{"compound": "ordered In0.3Ga0.7", "space_group": "C2/m", "method": "r2SCAN", "In 5s orbital occupancy per atom": 1.2, "In 5s-band center vs. EF (occupied states) [eV]": -4.66, "In 5p orbital occupancy per atom": 1.6, "In 5p-band center vs. EF (occupied states) [eV]": -3.80, "Ga 4s orbital occupancy per atom": 1.2, "Ga 4s-band center vs. EF (occupied states) [eV]": -5.70}
{"compound": "Cl8Co2KTl3", "space_group": "P-3m1", "method": "r2SCAN+U+rVV10", "K 3p orbital occupancy per atom": 6.0, "DOS-weighted average of E − E_VBM over occupied K 3p states [eV]": -11.66, "Tl 6s orbital occupancy per atom": 1.9, "DOS-weighted average of E − E_VBM over occupied Tl 6s states [eV]": -3.27, "Tl 6p orbital occupancy per atom": 0.6, "Co 3d orbital occupancy per atom": 7.2}
{"compound": "Cs3La2PuTe6", "space_group": "C2/m", "method": "r2SCAN+rVV10", "Cs 5p orbital occupancy per atom": 6.0, "DOS-weighted average of E − E_VBM over occupied Cs 5p states [eV]": -8.70, "La 5d orbital occupancy per atom": 1.8, "La 4f orbital occupancy per atom": 0.2, "DOS-weighted average of E − E_VBM over occupied La 4f states [eV]": -1.08, "Pu 6d orbital occupancy per atom": 2.1}
{"compound": "CoGa4Th", "space_group": "Cmcm", "method": "r2SCAN", "Ga 4s orbital occupancy per atom": 1.1, "Ga 4s-band center vs. EF (occupied states) [eV]": -6.38, "Ga 4p orbital occupancy per atom": 2.0, "Ga 4p-band center vs. EF (occupied states) [eV]": -3.40}